{"formula": "Si(100)-(2×1), with one H on each dimer atom", "case": "etch step Cl2(g) → Cl (held as an anion, near the surface but with no covalent bond to it) + Cl (on its neighbour Si), with the surface's Si-Si parted (the first reaction of Cl2 near the Si-Si back bond of (*Si)2(*SiH)SiCl), 1.18 nm² cell", "xc": "transition-state theory on RPBE//r2SCAN+rVV10", "remark": "r2SCAN+rVV10 missed its lab check on barriers; a lower path may exist; a structure isn't fully relaxed; another bond may react more easily", "log10(rate/s⁻¹) per free site, from the gas at 1 Torr and 25 °C": -13.6, "log10(rate/s⁻¹) per free site, from the gas at 1 Torr and 250 °C": -6.6, "log10(rate/s⁻¹) per free site, from the gas at 1 Torr and 600 °C": -2.7}
{"formula": "CH₂CH₂OH_ad on the ruthenium (0001) facet already bearing Cp ligands at a surface density of 1.9 nm⁻²", "case": "1.59 nm² cell", "xc": "optB88-vdW//rev-vdW-DF2", "remark": "the same calculation in rev-vdW-DF2 missed its lab check on clean surfaces; the clean surface's cell may differ in width", "change in adsorption energy relative to the clean surface (positive = weaker binding) [eV]": 0.14}
{"formula": "outward F migration at the mixed Si/Ti termination of C54-TiSi₂(131)", "case": "axes a < b < c, the most weakly bound atom of an adsorbed layer of 9.5 F atoms/nm² (7 per cell), with the others left on the surface, from its most stable site up to 2.15 Å deep to that on the surface", "xc": "BEEF-vdW on rescaled rev-vdW-DF2 geometries", "remark": "not checked against measurements; metastable, as a structure with a displaced host atom lies over 1 eV lower; the saddle leads to a state with another adatom moved", "effective barrier for the overall process, ZPE not included [eV]": 0.04}
{"formula": "InGaZnO₄ (IGZO)", "sg": "P2/m", "case": "(Si(Ga)–Va(In)) defect complex, with its cations ordered, on the In site with 6 O neighbours at a mean 2.19 Å, net spin 2 μB at charge +2 and 1 μB at charge +1", "xc": "HISS + one-dimensional multiphonon theory with HSE06 coupling", "remark": "the same atoms are lower as another defect; such values missed their lab check badly, and real capture can be far faster", "direct non-radiative multiphonon capture cross-section for holes at 300 K, defect initially in charge state +1 [cm²]": 1.6e-18}